Calculated properties

TaGe$_{2}$ (#70) | MGGAC | density of states within about 0.2 eV of the Fermi level 0.286 states/eV per atom
Nb$_{5}$Ni (#65), P = 10 GPa | r²SCAN+rVV10 | density of states within about 0.2 eV of the Fermi level 0.882 states/eV per atom
Ti$_{3}$Au (#123), (001) plane strained biaxially by +2%, remaining dimensions unchanged | HSE12s | density of states within about 0.2 eV of the Fermi level 0.564 states/eV per atom | mean Fermi velocity 2.754 10⁵ m/s | energy relative to the unstrained cell 12.97 meV/atom | mean in-plane stress, positive in tension 5.865 GPa
Y$_{2}$CoNiB$_{2}$N$_{2}$ (#115) | DFT-HSE06 | density of states within about 0.2 eV of the Fermi level 0.310 states/eV per atom
NiAuIn (#74), uniaxial ε_[010] = +3%, ε$_{⊥}$ = 0 | DFT-HSE06 | density of states within about 0.2 eV of the Fermi level 0.298 states/eV per atom | energy relative to the unstrained cell 6.335 meV/atom | uniaxial stress, positive in tension 3.647 GPa
HfPb$_{2}$ (#129), lattice fixed to that of HfSb$_{2}$ | OFR2 | density of states within about 0.2 eV of the Fermi level 0.623 states/eV per atom
Cd$_{2}$Ge (#225) | HISS | density of states within about 0.2 eV of the Fermi level 0.159 states/eV per atom | mean Fermi velocity 9.594 10⁵ m/s | shear modulus (Hill average) 21.23 GPa | Young's modulus (Hill average) 56.61 GPa | elastic constant C11 80.94 GPa | elastic constant C12 44.43 GPa
ReNi$_{5}$ (#65) | HISS | density of states within about 0.2 eV of the Fermi level 0.421 states/eV per atom
VW (Fd-3m), on the lattice of TaW | LDA (VWN) | density of states within about 0.2 eV of the Fermi level 1.148 states/eV per atom | mean Fermi velocity 4.223 10⁵ m/s
YTiPdCu (#216) | r²SCAN+D3(BJ)-ATM | density of states within about 0.2 eV of the Fermi level 0.984 states/eV per atom | mean Fermi velocity 3.270 10⁵ m/s | spin polarisation near the Fermi level 39.99 % | largest spin moment on one atom 1.262 μB
CoPt$_{2}$Al$_{4}$ (#166), biaxial ε$_{∥}$ = +1.2%, (0001) plane | DFT-r2SCAN | density of states within about 0.2 eV of the Fermi level 0.157 states/eV per atom | energy relative to the unstrained cell 4.338 meV/atom | mean in-plane stress, positive in tension 3.951 GPa
VRh (Cmmm) | DFT (LDA) | density of states within about 0.2 eV of the Fermi level 0.816 states/eV per atom | mean Fermi velocity 2.824 10⁵ m/s
LuHfN (P-6m2), on the lattice of ScHfN | rMS-RPBEl | density of states within about 0.2 eV of the Fermi level 0.345 states/eV per atom
Zr$_{2}$TiC$_{3}$ (#139) | HISS | density of states within about 0.2 eV of the Fermi level 0.069 states/eV per atom
HfTiPd$_{4}$Al$_{2}$ (#187) | BLYP | density of states within about 0.2 eV of the Fermi level 0.705 states/eV per atom
Ti$_{4}$AgAl$_{3}$ (#139) | r²SCAN+D3(BJ)-ATM | density of states within about 0.2 eV of the Fermi level 0.825 states/eV per atom
PdSn$_{2}$ (#225), uniaxial ε_[001] = +3%, ε$_{⊥}$ = 0 | DFT-r2SCAN | density of states within about 0.2 eV of the Fermi level 0.374 states/eV per atom | mean Fermi velocity 9.988 10⁵ m/s | energy relative to the unstrained cell 6.890 meV/atom | uniaxial stress, positive in tension 3.096 GPa
TaHfVN$_{3}$ (#174) | DFT (LDA) | density of states within about 0.2 eV of the Fermi level 0.349 states/eV per atom
Zr4MoAl3 (I4/mmm) | DFT-PBEsol (remark: doubtful: it relaxed to a cell whose proportions differ from the given one's by over 8%) | density of states within about 0.2 eV of the Fermi level 0.557 states/eV per atom | shear modulus (Hill average) 44.33 GPa | Young's modulus (Hill average) 118.6 GPa | elastic constant C11 179.6 GPa | elastic constant C12 68.19 GPa | elastic constant C13 116.6 GPa
VNi$_{2}$Sn (#225), lattice fixed to that of NbNi$_{2}$Sn | rMS-RPBEl | density of states within about 0.2 eV of the Fermi level 1.039 states/eV per atom | mean Fermi velocity 2.403 10⁵ m/s | spin polarisation near the Fermi level 37.65 % | largest spin moment on one atom 1.873 μB
ScTe (#194), biaxial ε$_{∥}$ = +1.6%, (0001) plane | DFT-PBEsol | density of states within about 0.2 eV of the Fermi level 0.552 states/eV per atom | energy relative to the unstrained cell 3.073 meV/atom | mean in-plane stress, positive in tension 1.271 GPa
CuSi (#71), P = 10 GPa | r²SCAN+rVV10 | density of states within about 0.2 eV of the Fermi level 0.226 states/eV per atom
Nb$_{5}$Ru (#123) | r²SCAN+rVV10 | density of states within about 0.2 eV of the Fermi level 0.764 states/eV per atom
inverse perovskite Sc$_{3}$InN, -3% uniaxial deformation along [111] | r²SCAN+D3(BJ) | density of states within about 0.2 eV of the Fermi level 0.453 states/eV per atom | energy relative to the unstrained cell 11.41 meV/atom | uniaxial stress, positive in tension -7.091 GPa